Calculated properties

r2SCAN+U run on LiV2O4 spinel, element: Li finished: theoretical E_g (Li-filled) = 1.08 eV